Calculated properties

compound  space group  case  method  remark  work function φ [eV]
full-Heusler MgPd₂Sb  -  (110) face, 4.6 Å thick  r2SCAN  -  4.1
monoclinic VPtS₄  C2/m  2D sheet, 1 ML  r2SCAN+D3(BJ)  -  6.2
tetragonal BaScZn₂  P4/mmm  (110) face, 10.0 Å thick  optB88-vdW  -  1.7
AuSnSb  Pbca  (001) surface, 13.1 Å film  PBEsol  -  4.5
Ta₄W  -  (100)-oriented film, roughly 7 Å in thickness, a {210} face of the cubic parent, outermost tantalum substituted with vanadium  rMS-RPBEl  -  3.9
HfTi2N  Cmmm  (100) surface, 9.1 Å film  r2SCAN+SOC  -  4.3
tetragonal TaRuCo₂  I4/mmm  (100) face, 5.5 Å thick  HISS  -  4.5
Nb2Co7  -  (001) film, about 12 Å thick  HSE12s  doubtful  4.6
SrCo₂Ga₂  -  (100)-oriented film, about 10 Å thick, with tin in place of the outermost gallium  r2SCAN  doubtful  3.7
AuSn2  C2/c  (001) surface, 4.3 Å film  HISS  -  4.3
tetragonal V₅Cr₃  P4/mmm  (110) face, 8.2 Å thick  HSE06  -  4.9
tetragonal SrRuPF  P4/nmm  (100) face, 6.0 Å thick  HSE06  -  3.5
tetragonal Pt₈Ge  I4/mmm  (100) face, 8.3 Å thick  HSE06  -  5.1
cubic BaAgSi  P2₁3  (001) face, 13.6 Å thick  PBEsol  -  3.4
Sr3Pd2Sn3  C2/m  (010) surface, 4.7 Å film  PBEsol  -  3.1
monoclinic Pd₅Se₂  C2/c  (001) face, 10.9 Å thick  HSE06  -  5.1
hexagonal YPt₂Ga  P6₃/mmc  (10-10) face, 11.3 Å thick  r2SCAN  -  3.7
rhombohedral MgNi₂In₄  R-3m  (10-11) face, 11.1 Å thick  SG4  -  3.8
tetragonal Hf₂Co₂In  P4/mbm  (100) face, 10.6 Å thick  MS-PBEl  -  3.5
trigonal Ti₆N₂O  P-31m  (10-10) face, 13.4 Å thick  HSE06  -  3.0
tetragonal MgSc₃Ni₂  P4/mmm  (101) face, 9.1 Å thick  r2SCAN+rVV10  -  3.7
tetragonal Hf₂CoGe₂  P4/mbm  (100) face, 12.4 Å thick  r2SCAN+rVV10  -  3.9
orthorhombic Pd₈AuIn₂  Immm  (010) face, 10.6 Å thick  PBEsol  -  5.0
tetragonal CaIr₂Zn₄  I4/mmm  (101) face, 8.2 Å thick  PBEsol  -  4.8